{"compound": "MgGeNP", "space_group": "P3m1, trigonal", "system": "+2% [112̄0] uniaxial strain", "method": "PBE+SOC", "electron effective mass m* [mₑ]": 0.30}
{"compound": "rutile SnO2", "space_group": "P42/mnm", "system": "+1.5% biaxial strain in the (001) plane, other dimensions held", "method": "LAK", "electron effective mass m* [mₑ]": 0.20, "experiment": "unstrained SnO2 (P42/mnm): electron mass = 0.3 m_e (density-of-states)"}
{"compound": "Pb₂SnTiO₆", "space_group": "Fm3̄m, cubic", "system": "biaxially strained by -1.5% in the (001) plane", "method": "PBE", "electron effective mass m* [mₑ]": 0.27}
{"compound": "tantala (Ta₂O₅)", "space_group": "Cmmm, orthorhombic", "system": "biaxially strained by +1% in the (100) plane", "method": "GLLB-SC", "remark": "doubtful", "electron effective mass m* [mₑ]": 0.57}
{"compound": "alpha-PbO2-type titanium dioxide", "system": "-0.8% [001] uniaxial strain", "method": "PBEsol", "remark": "doubtful", "electron effective mass m* [mₑ]": 1.99, "experiment": "unstrained TiO2 (anatase, I41/amd): electron mass = 1 m_e (single crystal)"}
{"compound": "Ge2As2Te5", "space_group": "P-3m1", "system": "+3% uniaxial strain along [11-20]", "method": "GLLB-SC", "electron effective mass m* [mₑ]": 0.11}
{"compound": "CdHg₂Zn₂S₅", "space_group": "Imm2, orthorhombic", "system": "biaxially strained by -1.5% in the (010) plane", "method": "PBE", "electron effective mass m* [mₑ]": 0.08}
{"compound": "ScSb₃Se₂Te₄", "space_group": "Pm, monoclinic", "method": "PBE+D3(BJ)", "remark": "doubtful", "electron effective mass m* [mₑ]": 0.27}
{"compound": "K₂NaCl₃", "space_group": "I4/mmm, tetragonal", "system": "biaxially strained by -2% in the (001) plane", "method": "PBE+D3(BJ)", "electron effective mass m* [mₑ]": 0.44}
{"compound": "InGa₂AlO₆", "space_group": "R3, rhombohedral", "system": "+3% [11̄00] uniaxial strain", "method": "PBEsol", "electron effective mass m* [mₑ]": 0.24}
{"compound": "SnCdZn₂O₄", "space_group": "Pm, monoclinic", "method": "optB88-vdW", "electron effective mass m* [mₑ]": 0.83}
{"compound": "hafnium silicate (HfSiO₄)", "space_group": "P4̄2₁m, tetragonal", "system": "external pressure of 10 GPa", "method": "LDA", "electron effective mass m* [mₑ]": 1.31}
{"compound": "SnSi2C3", "space_group": "I-4m2", "method": "mBJ", "electron effective mass m* [mₑ]": 0.33}
{"compound": "K₄Cl₃Br", "space_group": "Pmmm, orthorhombic", "method": "LDA", "electron effective mass m* [mₑ]": 0.35}
{"compound": "Pb₂Se₂VO₈Cl", "space_group": "P2₁, monoclinic", "system": "external pressure of 6 GPa", "method": "LDA", "electron effective mass m* [mₑ]": 1.94}
{"compound": "lithium bismuthate (LiBiO₃)", "space_group": "R3c, rhombohedral", "method": "LDA", "electron effective mass m* [mₑ]": 0.50}
{"compound": "Sb₄GaVO₁₀", "space_group": "Cm, monoclinic", "system": "-2.4% equibiaxial strain in (001), other strain components zero", "method": "LDA", "remark": "doubtful", "electron effective mass m* [mₑ]": 3.29}
{"compound": "Li₄TiCO₆", "space_group": "C2, monoclinic", "system": "biaxially strained by -3% in the (001) plane", "method": "PBEsol", "remark": "doubtful", "electron effective mass m* [mₑ]": 2.54}
{"compound": "Ca₂In₂O₅", "space_group": "Ima2, orthorhombic", "system": "biaxially strained by -0.5% in the (001) plane", "method": "PBE", "electron effective mass m* [mₑ]": 0.33}
{"compound": "Pb₂ZnSTe₂", "space_group": "P3m1, trigonal", "method": "PBE", "remark": "doubtful", "electron effective mass m* [mₑ]": 0.22}
{"compound": "Al₄Se₃S", "space_group": "P3m1, trigonal", "method": "r²SCAN+D3(BJ)", "electron effective mass m* [mₑ]": 0.50}
{"compound": "BaFI", "space_group": "P4/nmm, tetragonal", "system": "lattice fixed to that of BaFBr", "method": "PBEsol", "electron effective mass m* [mₑ]": 0.42}
{"compound": "Bi₃SbSe₆", "space_group": "R3m, rhombohedral", "method": "r2SCAN", "remark": "doubtful: the gap is so narrow that the bands may be inverted", "electron effective mass m* [mₑ]": 0.12}
{"compound": "CuInW2O8", "space_group": "P2", "system": "+2% uniaxial strain along [001], other dimensions held", "method": "PBE", "remark": "doubtful", "electron effective mass m* [mₑ]": 2.00}
{"compound": "2H-WSSe", "method": "LDA", "electron effective mass m* [mₑ]": 0.46}
{"compound": "GeSb2Se2Te2", "system": "sheet, +0.75% biaxial strain in its plane", "method": "PBEsol", "electron effective mass m* [mₑ]": 0.12}
{"compound": "SrY2SnO6", "space_group": "R32", "method": "PBE", "electron effective mass m* [mₑ]": 0.43}
{"compound": "Ga3Al5N8", "space_group": "Cm", "system": "-1% biaxial strain in the (001) plane", "method": "PBEsol", "electron effective mass m* [mₑ]": 0.27}
{"compound": "YGa₂BN₄", "space_group": "P3m1, trigonal", "method": "r2SCAN", "electron effective mass m* [mₑ]": 0.24}
{"compound": "NaLiNb₂O₆", "space_group": "R3, rhombohedral", "system": "biaxially strained by +2.4% in the (0001) plane", "method": "rev-vdW-DF2", "remark": "doubtful: the k-points may have missed a band edge, or a crossing of bands", "electron effective mass m* [mₑ]": 1.17}
{"compound": "Cd₂Zn₃S₃Se₂", "space_group": "R3m, rhombohedral", "method": "WC", "electron effective mass m* [mₑ]": 0.11}
{"compound": "SnSi₄C₅", "space_group": "I4̄m2, tetragonal", "system": "biaxially strained by +0.75% in the (100) plane", "method": "PBE", "electron effective mass m* [mₑ]": 0.30}